Computed values

formula	space group	case	functional	remark	defect formation energy [eV]
AlZn2BaGe	I4mm, No. 107	neutral Ge vacancy defect, 25-atom cell, from the pure elements	r2SCAN+SOC	doubtful	1.81
Cu2TeBr6	R-3	neutral Cu vacancy, 36-atom cell, from the pure elements	HSE06+D3(BJ)	doubtful: it includes the strain energy of another functional's geometry	0.93
Sn4Ir	C2/m, No. 12	neutral interstitial H atom, 30-atom cell, Ir-rich	HSE06	doubtful: it includes the strain energy of another functional's geometry	0.58
MoPt4Ni3	C2/m	neutral Pt-on-Ni antisite (next to 4 Ni and 8 Pt), 32-atom cell, from the pure elements	PBEsol	doubtful: it relaxed to a cell whose proportions differ from the given one's by over 8%	0.23
Al3ZrHf12	P4/mmm, No. 123	neutral Al on the Hf site (site 2 of 5), 32-atom cell, from the pure elements	AM05	doubtful: it includes the strain energy of another functional's geometry	-0.21
ordered Hf2.5Ti0.5CN2	P-3m1, No. 164	neutral Hf vacancy defect (site 3 of 3), 36-atom cell, from the pure elements	r2SCAN	-	1.70
Nb5Ta2HfN8	P1, No. 1	neutral N vacancy defect (site 1 of 8), 32-atom cell, from the pure elements	PET-OMat-S (machine-learned potential)	-	2.29
layered perovskite Ta2SrK2O7	-	neutral O vacancy defect (site 3 of 3), 24-atom cell, from the pure elements	r2SCAN	-	6.76
MoZrS2Te2	P3m1, No. 156	neutral Zr vacancy defect, 24-atom cell, from the pure elements	HSE06	doubtful: it includes the strain energy of another functional's geometry	4.37
ordered In0.625Ga0.375Te0.125Se0.875	P3m1, No. 156	neutral Se vacancy defect (site 7 of 7), 48-atom cell, from the pure elements	r2SCAN+D4	doubtful: it includes the strain energy of another functional's geometry	3.59
Al2Ga2Mg	I4/mmm, No. 139	neutral Mg on the Al site, 45-atom cell, from the pure elements	r2SCAN+SOC	doubtful: it includes the strain energy of another functional's geometry	-0.16
ordered SnPtS0.5Se3.5	P1, No. 1	neutral Pt vacancy defect (next to 6 Se), 36-atom cell, from the pure elements	PET-OMAD-S (machine-learned potential)	doubtful: it includes the strain energy of another functional's geometry	3.13
AgGa3Al	P63mc	neutral Ga vacancy (next to 3 Ag and 9 Ga), 40-atom cell, from the pure elements	SevenNet-l3i5 (machine-learned potential)	-	0.12
FeZr2Si2	C2/m, No. 12	neutral Fe vacancy defect, 30-atom cell, from the pure elements	r2SCAN+rVV10	-	1.28
ordered Sn0.5Ge0.5	Cm, No. 8	neutral Ge on the Sn site (next to 3 Ge and 1 Sn), 36-atom cell, Ge-rich	PBEsol	-	0.20
In5AgY3	P31m, No. 157	neutral In vacancy defect (9-fold site), 27-atom cell, from the pure elements	r2SCAN	-	1.30
In3Ag3Ni4	P-3m1, No. 164	neutral interstitial C atom, 30-atom cell, from the pure elements	r2SCAN	-	0.55
TiCrN	P4/nmm	neutral Ti-on-Cr antisite, 24-atom cell, from the pure elements	LDA	doubtful: it includes the strain energy of another functional's geometry	-0.39
Al11RuY	P-1, No. 2	neutral Al vacancy defect (next to 12 Al, 1 Ru and 1 Y), 26-atom cell, from the pure elements	HSE06	doubtful: it includes the strain energy of another functional's geometry	0.80
RhRuBaP2	I-4m2, No. 119	neutral P vacancy defect, 25-atom cell, from the pure elements	HSE06	doubtful: it includes the strain energy of another functional's geometry	3.49
Ga6InP7	Imm2, No. 44	neutral P vacancy defect (site 4 of 4), 28-atom cell, from the pure elements	SCAN+rVV10	doubtful: it includes the strain energy of another functional's geometry	2.94
BiTlLiCs	R3m, No. 160	neutral Bi self-interstitial, 32-atom cell, from the pure elements	PET-OMat-S+D3(BJ) (machine-learned potential)	-	0.67
In3Rh2Hf3	P31m, No. 157	neutral In vacancy defect, 48-atom cell, from the pure elements	HSE06	doubtful: it includes the strain energy of another functional's geometry	2.36
Sr2SbSnAs	P-1, No. 2	neutral Sr on the Sb site, 30-atom cell, from the pure elements	PET-OMAD-S (machine-learned potential)	-	0.57
Rh12Ce4Si	Im-3m, No. 229	neutral Rh vacancy defect (12-fold site), 34-atom cell, from the pure elements	PET-OMat-S (machine-learned potential)	-	1.25
ordered Hf0.5Zr0.5Fe2	F-43m, No. 216	neutral Zr vacancy defect, 24-atom cell, from the pure elements	PET-OMat-S (machine-learned potential)	-	2.89
AlAu2Hf3	Fd-3m, No. 227	neutral Al vacancy defect, 24-atom cell, from the pure elements	r2SCAN	-	2.38
ordered Si0.5Ge0.3125Sn0.1875	P3m1, No. 156	neutral Si on the Ge site (site 5 of 5), 64-atom cell, from the pure elements	r2SCAN	-	0.05
AgYSrSe3	P2_1/m, No. 11	neutral Sr vacancy defect, 24-atom cell, from the pure elements	PBEsol	-	5.62
InZr4C2S	P-6m2, No. 187	neutral Zr on the In site, 32-atom cell, from the pure elements	PET-OMat-S (machine-learned potential)	-	1.30
RbAuZnS2	Cmme	neutral Zn-on-Au antisite, 30-atom cell, from the pure elements	LDA	doubtful: it includes the strain energy of another functional's geometry	0.86
Mg14CuAl	P-6m2	neutral Al-on-Mg antisite (next to 2 Cu and 10 Mg), 48-atom cell, from the pure elements	HSE06	doubtful: it includes the strain energy of another functional's geometry	0.26